Relaxed structures from a DFT study of the aqueous equilibrium [Rh(H2O)6]³⁺ + C2H3O2⁻ ⇌ [Rh(C2H3O2)(H2O)5]²⁺ + H2O; ligand, in any protonation state: acetate

They can include metastable forms and fragments. Learned potentials proposed many of the starting structures.

A dissolved species (2 C, 13 H, 7 O and 1 Rh atoms, charge +2, singlet), relaxed in B3LYP-D4 in a continuum of water:
23
pbc="F F F"
Rh 0.707 0.358 -0.454
O -0.785 -0.844 0.106
C -1.519 -0.695 1.164
C -2.584 -1.743 1.34
O -1.395 0.246 1.973
H -3.453 -1.45 0.728
H -2.895 -1.794 2.391
H -2.235 -2.722 0.989
O 2.009 -0.684 0.731
O 2.322 1.469 -1.166
O 0.442 1.694 1.048
O 1.01 -0.983 -1.988
O -0.55 1.428 -1.665
H -0.332 1.263 1.568
H -1.463 1.456 -1.322
H 2.331 -0.16 1.488
H 2.786 1.955 -0.46
H 0.495 -1.802 -1.864
H -0.616 1.047 -2.56
H 0.13 2.558 0.721
H 2.058 2.145 -1.817
H 1.596 -1.48 1.115
H 1.941 -1.262 -2.066

A dissolved species (2 C, 13 H, 7 O and 1 Rh atoms, charge +2, singlet), relaxed in B3LYP-D4 in a continuum of water:
23
pbc="F F F"
Rh -0.839 0.311 -0.064
O 0.813 -0.64 0.531
C 1.927 -0.709 -0.128
C 2.991 -1.55 0.524
O 2.124 -0.158 -1.229
H 2.84 -2.594 0.202
H 3.986 -1.223 0.193
H 2.912 -1.514 1.618
O -2.647 1.253 -0.492
O -1.697 -0.458 1.646
O -0.236 2.019 0.885
O -0.041 0.987 -1.803
O -1.501 -1.347 -1.064
H -2.43 0.089 1.985
H -1.371 -2.166 -0.549
H -3.143 0.808 -1.203
H 0.717 2.009 1.09
H 0.92 0.629 -1.74
H -1.064 -0.547 2.383
H -1.041 -1.49 -1.912
H 0.007 1.959 -1.827
H -2.537 2.176 -0.785
H -0.689 2.155 1.739

A dissolved species (2 C, 13 H, 7 O and 1 Rh atoms, charge +2, singlet), relaxed in B3LYP-D4 in a continuum of water:
23
pbc="F F F"
Rh 0.022 0.818 0.376
O 0.179 -1.121 -0.068
C -0.353 -1.711 -1.092
C -0.006 -3.17 -1.226
O -1.075 -1.139 -1.932
H 0.163 -3.63 -0.245
H 0.929 -3.241 -1.806
H -0.797 -3.697 -1.775
O -1.234 1.254 -1.157
O 1.305 0.412 1.935
O 1.608 1.258 -0.837
O -1.576 0.429 1.595
O -0.084 2.824 0.937
H -1.32 0.342 -1.618
H -2.119 1.507 -0.838
H 1.654 -0.499 1.893
H 2.087 0.995 1.951
H 1.334 1.668 -1.679
H 2.112 0.46 -1.082
H -1.34 0.462 2.541
H -1.939 -0.464 1.445
H -0.306 2.945 1.879
H 0.756 3.3 0.803

A dissolved species (2 C, 13 H, 7 O and 1 Rh atoms, charge +2, singlet), relaxed in B3LYP-D4 in a continuum of water:
23
pbc="F F F"
Rh 0.281 -0.711 -0.435
O -0.168 0.624 0.983
C -0.903 1.679 0.824
C -1.164 2.462 2.083
O -1.397 2.031 -0.266
H -2.082 2.061 2.543
H -0.341 2.35 2.801
H -1.33 3.52 1.841
O -0.622 0.319 -1.933
O 2.035 0.269 -0.813
O 1.163 -1.855 1.039
O 0.768 -2.207 -1.797
O -1.481 -1.679 -0.05
H -1.735 -2.284 -0.772
H 2.232 0.947 -0.14
H 0.855 -1.884 -2.713
H 0.03 0.68 -2.561
H 0.642 -1.87 1.864
H 1.609 -2.655 -1.592
H -2.231 -1.066 0.06
H 2.045 -1.525 1.29
H 2.811 -0.322 -0.837
H -1.015 1.117 -1.417

A dissolved species with 12 outer waters (2 C, 37 H, 19 O and 1 Rh atoms, charge +2, singlet), relaxed in B3LYP-D4 in a continuum of water:
59
pbc="F F F"
Rh -0.565 -0.249 -0.029
O -0.663 -2.208 -0.483
C -1.358 -2.744 -1.427
C -1.156 -4.23 -1.58
O -2.134 -2.116 -2.18
H -1.255 -4.724 -0.603
H -0.131 -4.41 -1.939
H -1.875 -4.65 -2.294
O -2.147 0.242 -1.243
O 0.986 -0.631 1.246
O 0.768 -0.008 -1.566
O -1.815 -0.621 1.566
O -0.444 1.76 0.456
H -2.286 -0.633 -1.748
H -2.964 0.39 -0.689
H 1.198 -1.604 1.315
H 1.853 -0.184 1.025
H 1.265 0.848 -1.429
H 0.375 0.027 -2.499
H -1.672 0.084 2.256
H -1.556 -1.509 1.968
H -0.589 1.897 1.426
H 0.442 2.126 0.186
O -1.429 1.633 2.932
H -2.305 2.095 2.831
H -1.112 1.805 3.831
O -3.852 2.647 2.324
H -4.052 1.971 1.637
H -3.805 3.489 1.845
O -1.062 -2.991 2.445
H -0.918 -3.058 3.401
H -0.189 -3.175 2.039
O 1.549 -3.237 1.224
H 2.326 -3.491 1.744
H 1.866 -3.124 0.292
O -1.76 2.245 -3.136
H -1.213 2.962 -2.782
H -1.932 1.654 -2.369
O -0.194 0.168 -3.984
H -0.733 0.989 -3.866
H 0.499 0.401 -4.621
O 1.894 2.221 -0.68
H 2.597 1.786 -0.144
H 2.29 2.997 -1.146
O 3.352 0.518 0.829
H 3.789 0.754 1.688
H 3.98 -0.048 0.354
O 4.521 1.17 3.189
H 4.08 0.754 3.947
H 4.483 2.121 3.377
O 2.269 -2.5 -1.329
H 1.819 -1.635 -1.422
H 3.209 -2.311 -1.47
O -4.121 0.513 0.541
H -4.984 0.103 0.375
H -3.613 -0.126 1.082
O 2.987 4.365 -1.978
H 2.528 5.2 -1.792
H 2.956 4.28 -2.945
